Calculated properties

| compound | symmetry | case | functional | remark | result |
|---|---|---|---|---|---|
| fluorine-terminated m-HfO<sub>2</sub>(-111) with a F surface density of 18.3 nm⁻² | - | ligand transfer F* + SiBr4 → Br* + SiFBr3, which hands Br to a top Hf atom (originally bonded to 5 F and 3 O), 1.31 nm² cell | RPBE//r2SCAN+rVV10 | not checked against measurements; the product has a lower form; the starting site has a lower form; the surface is metastable, as it has a lower form | reaction energy (from the separated reactants to the separated products) 1.46 eV; desorption energy of the gaseous product -0.40 eV |
| α-cristobalite SiO<sub>2</sub>(101) with a single-silanol density of 4.9 nm⁻² | - | reaction Mg-O-H* + AlMe3 → Mg-O-AlMe2* + CH4 (next cycle's ligand exchange; following O-H* + MgCp2 → O-Mg(C5H5)* + CpH and then O-Mg(C5H5)* + H2O → O-Mg(OH)* + CpH; the grafted Mg is bonded to two O and one OH of the surface), 1.63 nm² cell | HSE06-D3(BJ)//r2SCAN+rVV10 | not checked against measurements; includes a rearrangement of the surface; other bonds change too; the reference surface relaxed to a lower form; the starting fragment isn't quite the equation's; the surface rearranged as it relaxed | adsorption energy before reaction (negative if bound) -1.53 eV |
| isolated slab with 8 metal-atom layers built from bulk ferroelectric Pca21 Hf<sub>0.5</sub>Zr<sub>0.5</sub>O<sub>2</sub> in the (011) orientation | - | polar axis c, Hf and Zr in alternate planes, at +1.5% biaxial strain, with 1 × (OH⁻ added on the positive face and H⁺ added on the negative face) per 39 Å² cell | r2SCAN on r2SCAN+rVV10 geometries | not checked against measurements; the bare film is only metastable | energy change from the bare film (per pair of charges put on the faces, taking up H2O, negative if favorable) -3.161 eV |
| beta-Ga2O3 | C2/m | Ca on Ga's site next to a vacancy of O, charge 0, spin 1/2, on the O site with 3 Ga at a mean 1.91 Å and the Ga site with 6 O at a mean 2.00 Å, about C1 symmetry | PBEsol on HSE06 geometries | this charge is never the stable one | net spin on all the Ca atoms 0.08 electrons; net spin on all the Ga atoms 0.54 electrons; net spin on all the O atoms 0.38 electrons |
| amorphous ternary oxide containing indium and gallium in a mole ratio of 1 to 5 | - | Ga atom (bonded to 5 O; 3.78 Å from the defect) at an O vacancy holding one H (charge -1; as H on metal; the missing O was bonded to 1 In and 2 Ga; nearest metals Ga at 1.3 Å, Ga at 1.8 Å, In at 2.4 Å, Ga at 3.1 Å and Ga at 3.6 Å) | HSE06 on r2SCAN geometries | such values missed their lab check; a learned potential made the glass; the structure isn't a minimum in HSE06; it may ionize in a larger cell; metals trap two of the electrons, and in HSE06 such forms are almost never as stable as charge +1 | quadrupole coupling C_Q of ⁷¹Ga 9.8 MHz |
| Si(100)-(2×1), with one H on each dimer atom | - | etch step H2O2(g) → H2O (near the surface, with no covalent bond to it) + O (on the site's neighbour Si and the site's own Si), with the surface's Si-Si (the named bond) parted (the first reaction of H2O2 near the Si-Si back bond of (*Si)2(*SiH)Si(OH)), 1.18 nm² cell | HSE06-D3(BJ)//r2SCAN+rVV10 | not checked against measurements | adsorption energy before reaction (negative if bound) -0.46 eV; reaction energy (from the separated reactants to the product) -5.21 eV |
| initially clean Mo(110) surface with Cl at a coverage of 7.2 × 10¹⁴ cm⁻² | - | recoil ejection of Cl from the surface, kick along the outward normal to the Cl atom, which has 3 Cl-Mo bonds to the surface and is outermost, 0.84 nm² cell at 0 K | r2SCAN molecular dynamics | this method missed its lab check on differences between elements' cohesive energies; the fragment may still share charge with the slab where its flight was stopped | threshold recoil energy 4.35 eV; ratio of the threshold recoil energy to the frozen-atom removal energy 1.04 |
| a-InGaZnO (In:Ga:Zn = 1:2:1) | - | H atom (neighbours Ga at 1.60 Å (which has 3 O), Zn at 1.96 Å (3 O); nearest O at 2.67 and 2.73 Å) at an O vacancy holding one H (charge -1; as H on metal; the missing O was bonded to 1 In, 1 Ga and 1 Zn; nearest metals Ga at 1.8 Å, Zn at 2.1 Å, In at 2.6 Å, Zn at 3.0 Å and Ga at 3.2 Å) | LAK on r2SCAN geometries | such values missed their lab check, which had only other elements; a learned potential made the glass; it may ionize in a larger cell; metals trap two of the electrons, and in HSE06 such forms are almost never as stable as charge +1 | quadrupole coupling C_Q of ²H 0.079 MHz; field-gradient asymmetry η 0.10 |
| Ge(100)-(2×1) where each dimer bears one OH on one atom and one H on the other, the OH all on the same side of the row | - | recoil ejection of H from the surface, kick along the outward normal to the H atom, which has 1 H-O bond to the surface and is outermost, 1.28 nm² cell at 0 K, one trajectory after a recoil of 5.664 eV | r2SCAN molecular dynamics | - | rise of the H (at 1.72 fs) 0.53 Å; rise of the H (at 3.96 fs) 1.03 Å; rise of the H (at 8.47 fs) 1.56 Å; rise of the H (at 14.99 fs) 2.02 Å; rise of the H (at 22.67 fs) 2.51 Å |
| 2H-MoTe<sub>2</sub> (P63/mmc) with a substitutional Nb_Mo density of 5.4×10²⁰ cm⁻³ (4.17% of the Mo sublattice) | - | bulk layered crystal, periodic array of neutral dopants, at the undoped r2SCAN+rVV10 lattice, no spin-orbit coupling | LAK on r2SCAN+rVV10 geometries | the same calculation in HSE06 missed its lab check; the sampled k-points may miss some valleys | optical effective mass of the holes 1.26 m_e; unscreened plasma energy 0.770 eV |
| amorphous InGaZnO4 of low density (5.24 g/cm³) | - | O atom (neighbours Ga at 1.84 Å (which has 4 O), Zn at 2.05 Å (5 O), In at 2.07 Å (3 O); 3.35 Å from the defect) at an O vacancy with one H 2.5 Å away (charge 0; as H on metal; the missing O was bonded to 1 In, 1 Ga and 1 Zn; the metals nearest to the vacant site are In at 2.0 Å, Zn at 2.2 Å, In at 2.6 Å, Ga at 3.1 Å and Zn at 3.1 Å) | r²SCAN | a learned potential made the glass; this form is never the stable one in HSE06 | net s spin on the atom (in its PAW sphere) 0.004 electrons; net p spin on the atom (in its PAW sphere) 0.045 electrons |
| tetragonal (P42/nmc) ZrO<sub>2</sub> co-doped with 3.12 at.% Ge and 3.12 at.% Sn (cation basis) | - | stress-free, one quasi-random Zr30GeSnO64 cell | r2SCAN+rVV10 | - | effective coordination number of O 3.1; mean bond length of O 2.124 Å |
| CH<sub>3</sub>OH* → CH<sub>2</sub>OH* + H* on Ir(211) already carrying 12.8 × 10¹⁴ F adatoms/cm² | - | 1.09 nm² cell | harmonic transition-state theory on rev-vdW-DF2 | this method missed its lab check on clean surfaces' barriers | log10 of the forward rate constant in s⁻¹ (200 °C) 7.1; log10 of the forward rate constant in s⁻¹ (300 °C) 8.0; log10 of the forward rate constant in s⁻¹ (400 °C) 8.7; log10 of the backward rate constant in s⁻¹ (300 °C, per site at unit coverages) 9.6 |